splitting of the silicon model compound SiF₃-Si(OH)₃ at the Si-Si bond by the OH⁻ anion in water, 3 further explicit waters, etchant at 1 mol/L, associative path by ωB97M-V/C-PCM//B3LYP-D4 (remark: this method missed its lab check) -> ΔG‡ at 25 °C (maximum rise in G from the reactants or any prior minimum) 86.2 kJ mol⁻¹, log10 of the per-bond transition state theory rate in s⁻¹ at 25 °C in 1 M etchant -2.3
H-containing amorphous SiOCN (11 at.% H, simulated as Si₄₀O₄₀N₁₈C₁₀H₁₄), reaction Si-O + CH3OH → Si-OCH3 + H-O of one molecule with one Si-O bond, at the bond with the lowest transition state found by r²SCAN+rVV10 (remark: barely checked against measurements; the glass is a bond-switching model; probably about 0.2 eV too low, to judge by coupled cluster on molecules) -> activation energy Ea from the lowest-energy pre-reaction state at the bond 0.81 eV
amorphous In-Ga-Zn oxide (In:Ga:Zn = 4:1:1), In atom (bonded to 4 O; 3.02 Å from the defect) at interstitial H (charge +1; as a hydroxyl; nearest metals In at 2.5 Å, Zn at 2.5 Å, In at 2.6 Å, In at 2.8 Å and In at 3.0 Å) by r2SCAN (remark: not checked against measurements; a learned potential made the glass; without the cell's charged background, about 0.2 eV higher per unit of positive charge; with the core hole its sign may differ) -> initial-state indium 1s core-electron binding energy minus its mean value in the film without defects 0.07 eV, In 1s binding energy shift without final-state effects, relative to the same atom in the absence of the defect 0.07 eV
perovskite SrHfO3 with 1 In for Hf and 1 interstitial H in 8 formula units, lowest arrangement found, stress-free, space group P1, pseudocubic axes a ≤ b ≤ c by PBEsol (remark: not checked against measurements) -> lattice parameter along the a axis 4.070 Å, b-axis lattice constant 4.086 Å, cell parameter along the c axis 4.096 Å, volume per formula unit 68.13 Å^3, avg. ∠M–X–M (X = anion linking MX₆ octahedra) 155.2 °, largest absolute difference between a cell angle and 90° 0.7 °
thermal ALD of CoSi2 on Co/Si-terminated CoSi2(110) from Co(EtCp)2, then SiH2I2, doses: 10 Pa for 2 s then 100 Pa for 10 s, with 5 s purges by a mean-field microkinetic model on RPBE//rev-vdW-DF2 (worse than guessing on published processes) (remark: this model missed its lab check; growth from the precursor alone may be false; the model has no sink for the precursor's carbon, so any that stays limits growth; no growth of CoSi2; that may be false, as this functional puts deposition too far uphill; not yet steady) -> net areal density of Co atoms added per cycle at 400 °C 0.0053 atoms/nm², net areal density of Si atoms added per cycle at 400 °C 0.011 atoms/nm²
the reaction Al(C2H5)(hfac)* → Al(C2H5)* + hfac* on Al/Cu-terminated η2-CuAl(001) (axes b < c < a), hfac: hexafluoroacetylacetonate by RPBE//rev-vdW-DF2 (remark: this method puts whole depositions too far uphill) -> reaction energy at infinite separation of the adsorbed species 0.83 eV
migration of the complex of substitutional Ti and a vacancy on Al sites along the Σ3 (111) symmetric tilt grain boundary about [11̄0] in CsCl-structured IrAl by RPBE (remark: not checked against measurements) -> segregation energy of the defect from the IrAl lattice interior (negative = trapped at the boundary) 0.77 eV
near-interface O vacancy in Al₂SiO₅/GaN(0001), 0.8 Å into the amorphous Al2SiO5 from interface 1, the Ga face, (0001), of GaN against Al2SiO5, at a site bonded to 2 Al + 1 Ga by HSE06 (remark: one site in one model; this method missed its lab check) -> isotropic hyperfine coupling constant A_iso of the 69Ga nucleus with the most spin density, charge state +1 2941.5 MHz
Ge(100)-p(2×2) (clean, buckled dimers), surface Ge atom (bonded to 3 Ge, and to C of the adsorbate; 0.4 Å below the adsorbate-free surface's top heavy atom) beside the adsorbed product of the step AlMe3 → AlMe2* + Me*, coverage 0.78 per nm² by r²SCAN on r²SCAN+rVV10 geometries (remark: the product may have lower forms) -> Bader effective charge of germanium in the ground state 0.42 e, Bader charge on core-ionised Ge, counting the hole's positive charge 0.10 e
ordered GeSe₀.₇₅S₀.₂₅ (space group P1̄), Mn interstitial, an ordered alloy by r²SCAN+rVV10 -> Mn–S nearest-neighbour bond length for charge +2 2.36 Å, Mn–S nearest-neighbour bond length for charge +1 2.28 Å, Mn–S nearest-neighbour bond length for charge 0 2.23 Å
MoOCl₂I₂ + HI → MoOClI₃ + HCl (gas-phase protonolysis) by ωB97X-D3(BJ) -> ΔS_rxn at 298 K and 1 bar -13.8 J/(mol K), ΔZPE of reaction 3.0 kJ mol⁻¹
oxygen vacancy with incorporated nitrogen near the interface between amorphous HfO₂ and the amorphous SiO₂ beneath it, 0.8 Å into the amorphous SiO2 from interface 1 by TASK (remark: one site in one model; the same calculation in HSE06 missed its lab check) -> defect level (+1/0) above EV of a-HfO₂ 0.16 eV, defect level (0/-1) above EV of a-HfO₂ 0.99 eV
fully oxygen-covered TiN(111), with the O adatoms extending the N sublattice and a third of them carrying H, Si atom (in SiH3; bonded to 3 H, and to O of the surface) of the adsorbed product of the step O-H* + SiH3(NiPr2) → O-SiH3* + HNiPr2, coverage 1.08 per nm² by PBEsol ΔSCF on r²SCAN+rVV10 geometries (remark: not checked against measurements; an idealized termination; the product may have lower forms) -> ΔBE(Si 2p3/2) vs. Si bonded to 3 H and N in SiH₃(NiPr₂)(g) (adsorbate-free surface work function added) -1.31 eV
HfSe₂-supported ZrSSe layer (Se-Zr-S upward) in AbC AcB registry, sites lettered from the bottom, anions in capitals, strained to a common lattice by r²SCAN+rVV10 (remark: not checked against measurements) -> calculated electronic band gap 0.66 eV
MoCl₅ + clean bixbyite In₂O₃(111) system, coverage 0.56 per nm², intact by HSE06-D3//r²SCAN+rVV10 (remark: not checked against measurements; partly dissociated, with a bond stretched by over 18%; at best metastable, as a reacted form is lower in r2SCAN+rVV10; a bond of the surface opens) -> E_slab+ads − E_slab − E_ads,free -3.43 eV
amorphous Y2Si2O7, reaction Y-O + NH3 → Y-NH2 + H-O of one molecule with one Y-O bond, at one 2.39 Å bond picked for a low transition state, with the attacked Y bonded to 8 O, and the leaving O to 1 Si and 2 Y at angles of 92° and 112° to the bond by r²SCAN on r²SCAN+rVV10 geometries (remark: the same calculation in r2SCAN+rVV10 missed its lab check on reaction energies; a learned potential made the glass; other bonds change too; the search is unsure in glasses with a metal) -> overall reaction energy from the free gas molecule and guest-free glass to the product (negative if downhill) 0.35 eV